Simulation summary

LAK on r2SCAN geometries gives an O atom (neighbours Zn at 1.89 Å (which has 4 O), Ga at 1.97 Å (4 O), In at 2.37 Å (6 O), In at 2.37 Å (6 O); 1.89 Å from the defect) at an O vacancy (charge 0; the missing O was bonded to 1 In and 2 Ga; nearest metals Ga at 1.6 Å, Ga at 1.8 Å, In at 2.3 Å, Zn at 2.9 Å and Zn at 3.0 Å) in amorphous InGaZnO4 (remark: such values missed their lab check; a learned potential made the glass) a quadrupole coupling C_Q of ¹⁷O of -2.27 MHz and a field-gradient asymmetry η of 0.70.